Computed values

| Compound | Space group | Functional | Remark | Magnetization M [μ_B/atom] |
|---|---|---|---|---|
| In3Rh4La2 | Cmce | r2SCAN | - | 0.00 |
| GdSO4F | P21/c | r2SCAN | the magnetic order is undecided | 0.00 |
| ZnSr2AsP | Cmc21 | r²SCAN+rVV10 | - | 0.00 |
| MoP4 | C2/c | r2SCAN | - | 0.00 |
| ZnCa2P2 | Cmc21 | r²SCAN+rVV10 | - | 0.00 |
| CrLaOS2 | Pnma | r²SCAN+rVV10 | - | 0.60 |
| AuAl31Bi16Sb16 | C2 | r²SCAN+rVV10 | - | 0.00 |
| In2CdSiN4 | I-42m | r2SCAN | - | 0.00 |